DFT results

[GGA-PBEsol] Ba2Na2SeSF2 in Imma: formation enthalpy = -2.37 eV/atom
[r2SCAN+SOC] ordered Hg₀.₅Zn₀.₅SnSb₂ in I-4, no. 82: formation enthalpy = -0.06 eV/atom
[MACE-MPA-0 (machine-learned potential)] intermetallic DyZnAl in P-62m, no. 189: formation enthalpy = -0.45 eV/atom
[PET-MAD-S 1.6 (machine-learned potential)] Nb6AgHg3 in Amm2: formation enthalpy = 0.10 eV/atom
[GGA-PBEsol] Ba₂CaMgPt₄Ga₄ in C2/m, no. 12: formation enthalpy = -0.77 eV/atom
[GGA-PBEsol] ordered KScTe₀.₅Se₀.₅S in Cm, no. 8: formation enthalpy = -1.58 eV/atom
[LDA] Ga2Al5Sb7 in R3m (remark: doubtful: it includes the strain energy of another functional's geometry): formation enthalpy = -0.15 eV/atom
[MS-B86bl] intermetallic TiAgAl₂ in P4mm, no. 99 (remark: doubtful: it includes the strain energy of another functional's geometry): formation enthalpy = -0.15 eV/atom
[MS-PBEl] Hf2Ni2Au in P4/mbm (remark: doubtful: it includes the strain energy of another functional's geometry): formation enthalpy = -0.64 eV/atom
[GGA-PBEsol] ordered LiHf₀.₇₅Ti₀.₂₅RhPb in P-43m, no. 215: formation enthalpy = -0.48 eV/atom
[GAM] PdPt₃Si₈ (palladium platinum silicide) in C2/m, no. 12: formation enthalpy = -0.17 eV/atom
[optB86b-vdW] HgGa₂S₂Se₂ in C2, no. 5: formation enthalpy = -0.56 eV/atom
[HSE] Sn₂InSbTe₅ in P2₁, no. 4 (remark: doubtful: it includes the strain energy of another functional's geometry): formation enthalpy = -0.24 eV/atom
[LDA] ordered In₀.₆Ga₀.₄P in C2, no. 5 (remark: doubtful: it includes the strain energy of another functional's geometry): formation enthalpy = -0.29 eV/atom
[GGA-PBEsol] Ba₂AlSiP in P2₁/m, no. 11: formation enthalpy = -0.63 eV/atom
[WC] intermetallic BaGa₃ in P6₃/mmc, no. 194 (remark: doubtful: it includes the strain energy of another functional's geometry): formation enthalpy = -0.40 eV/atom
[SevenNet-0 (machine-learned potential)] Ta₂Te₂Se in C2/m, no. 12, 2D slab, 1L nanosheet (remark: doubtful: it includes the strain energy of another functional's geometry): formation enthalpy = -0.53 eV/atom
[HSE] intermetallic Y₅Au₄Al in P4/mmm, no. 123 (remark: doubtful: it includes the strain energy of another functional's geometry): formation enthalpy = -0.82 eV/atom
[GGA-PBEsol] Cr₂Co₅NiS₈ (chromium cobalt nickel sulfide) in I-4m2, no. 119: formation enthalpy = -0.55 eV/atom
[SevenNet-0 (machine-learned potential)] ordered Al₀.₂₅In₀.₇₅N in Pm-3m, no. 221: formation enthalpy = 0.03 eV/atom
[r²SCAN] Mg₃Cd₃SSe₅ in Cm, no. 8: formation enthalpy = -1.13 eV/atom
[r²SCAN] Pb₆STe₄Se in Cm, no. 8: formation enthalpy = -0.55 eV/atom
[PET-OMat-S+D3(BJ) (machine-learned potential)] ZrBrClI₂ in C2, no. 5: formation enthalpy = -1.57 eV/atom
[optB88-vdW] InHf₅N₄ (indium hafnium nitride) in C2/m, no. 12 (remark: doubtful: it includes the strain energy of another functional's geometry): formation enthalpy = -1.12 eV/atom